At the DFT (r2SCAN) level, SrZnF6 (P-1) (remark: without LO-TO splitting) shows a highest zone-center phonon frequency of 457 cm-1.

According to r2SCAN+U, MnInZrF7 (Cmcm) has a percent change of axes for 1 percent of volume (a) of 0.24, a percent change of axes for 1 percent of volume (b) of 0.50 and a percent change of axes for 1 percent of volume (c) of 0.26.